Simulation summary

Task: estimate the r2SCAN meta-GGA result for In5Te6 in C2/m.
Answer: bulk modulus 40 GPa

Task: estimate the DFT (PBEsol) result for cubic titanium platinum oxide Ti3PtO in Pm-3m.
Answer: bulk modulus 208 GPa

Task: estimate the PET-OMat-S (machine-learned potential) result for orthorhombic tantalum tungsten nitride Ta2W3N5 in Amm2.
Answer: bulk modulus 350 GPa

Q: What does SevenNet-l3i5 (machine-learned potential) give for Ni9AuSi2 in P4/mmm?
A: The bulk modulus is 200 GPa.

Q: What does DFT (PBEsol) give for cubic yttrium titanium oxide Y3TiO in Pm-3m?
A: The bulk modulus is 75 GPa.

Task: estimate the r²SCAN+D3(BJ) result for triclinic C6H14N2O10 in P-1.
Answer: bulk modulus 20 GPa

Q: What does DFT (PBEsol) give for orthorhombic intermetallic CsKZnPb in Ama2 (on the lattice of CsKCdPb)?
A: The bulk modulus is 10 GPa.

Task: estimate the rigid-ion Morse (force field) result for rhombohedral nickel iron titanium oxide NiFe2TiO6 in R3.
Answer: bulk modulus 211 GPa

Q: What does MACE-MPA-0 (machine-learned potential) give for tetragonal intermetallic SrPtCd6 in P4/mmm?
A: The bulk modulus is 37 GPa.

Q: What does EAM (force field) give for monoclinic intermetallic Co3PdNi4 in C2/m?
A: The bulk modulus is 172 GPa.

Q: What does rev-vdW-DF2 give for trigonal FIrS in P3m1?
A: The bulk modulus is 59 GPa.

Q: What does MACE-MPA-0 (machine-learned potential) give for orthorhombic intermetallic Ni3Zn3Ga2 in Pmmm?
A: The bulk modulus is 128 GPa.

Task: estimate the HSE06 hybrid DFT result for rhombohedral manganese aluminum titanium oxide MnAl2TiO6 in R3 (remark: not the ground state).
Answer: bulk modulus 216 GPa

Task: estimate the MACE-MPA-0 (machine-learned potential) result for orthorhombic intermetallic CrRu5 in Cmmm.
Answer: bulk modulus 292 GPa

Task: estimate the r2SCAN meta-GGA result for trigonal intermetallic V5Mo in P-3m1.
Answer: bulk modulus 206 GPa

Task: estimate the DFT (PBEsol) result for tetragonal intermetallic ZrIr in P4/mmm.
Answer: bulk modulus 210 GPa

Task: estimate the DFT (PBEsol) result for SrLi2Ag in Cmcm.
Answer: bulk modulus 22 GPa

Task: estimate the DFT (PBEsol) result for orthorhombic CaCuLaSSe2 in Cmcm.
Answer: bulk modulus 55 GPa

Q: What does r²SCAN+D3(BJ) give for monoclinic Se2SnTe2Zr in P2/m (on the lattice of TiSnSe2Te2)?
A: The bulk modulus is 44 GPa.

Q: What does DFT-LDA give for hexagonal AsC2Mn4Sn in P-6m2 (remark: not the ground state)?
A: The bulk modulus is 175 GPa.

Task: estimate the HSE06 hybrid DFT result for cubic intermetallic Cu7Cd in Fm-3m.
Answer: bulk modulus 114 GPa

Q: What does DFT-LDA give for cubic gallium(II) sulfide in Fm-3m?
A: The bulk modulus is 85 GPa.
When GaS (P63/mmc) is measured, the bulk modulus is 37 GPa.

Q: What does PET-OMAD-S (machine-learned potential) give for rhombohedral Al4HgSb4Te in R3m?
A: The bulk modulus is 50 GPa.

Task: estimate the MACE-MPA-0 (machine-learned potential) result for orthorhombic intermetallic PtPdNi3 in Imm2.
Answer: bulk modulus 200 GPa

Q: What does SevenNet-0 (machine-learned potential) give for trigonal ordered Hg0.5Mg0.5Se0.5Te0.5 in P3m1?
A: The bulk modulus is 38 GPa.

Q: What does DFT (PBEsol) give for tetragonal intermetallic V2MoIr9 in P4/mmm?
A: The bulk modulus is 359 GPa.

Task: estimate the PET-OMat-S (machine-learned potential) result for orthorhombic palladium manganese boride PdMn2B in Cmcm (remark: not the ground state).
Answer: bulk modulus 168 GPa

Q: What does PET-MAD-S 1.6 (machine-learned potential) give for hexagonal zirconium thallium cadmium carbide Zr4TlCdC2 in P-6m2?
A: The bulk modulus is 100 GPa.

Q: What does EAM (force field) give for trigonal intermetallic Co2Cu in P-3m1?
A: The bulk modulus is 151 GPa.

Task: estimate the SevenNet-0 (machine-learned potential) result for rhombohedral sodium lithium indium fluoride NaLi2InF6 in R3.
Answer: bulk modulus 40 GPa

Task: estimate the DFT (PBEsol) result for V2CSb in P63/mmc.
Answer: bulk modulus 164 GPa

Task: estimate the SevenNet-0 (machine-learned potential) result for tetragonal intermetallic Zr7Mo in P4/mmm.
Answer: bulk modulus 88 GPa